DFT results

Crystal  Space group  Case  Functional  Remark  κph at T = 200 K [W/m·K]  κph at T = 400 K [W/m·K]  κph at T = 600 K [W/m·K]
4H-SiC  P63mc  Sb on C's site, 4H polytype, hexagonal (h) C site, charge +1, no free-carrier scattering, 1e20 defects/cm³, averaged over directions  r2SCAN + T-matrix and Boltzmann transport  this method missed its lab check on dopants that give free carriers; the defect's scattering is probably a little low  216  114  81.2